r2SCAN+rVV10 run on α-cristobalite SiO2(101) with 4.9 single silanols per nm², band of the O-H stretch of hydrogen-bonded OH bonded to Si (the lower in wavenumber of 2 such; 2 modes per cell) at the reacting site after the step Ge-O-H* + HfCl4 → Ge-O-HfCl3* + HCl (earlier: GeCl4 binds at O-H and loses Cl as HCl, then H2O replaces the grafted group's Cl with OH, releasing HCl (three times)), 1.6 nm² cell (remark: not checked against measurements; the product may have lower forms) finished: infrared intensity (per cell, field normal to the surface) = 250 km/mol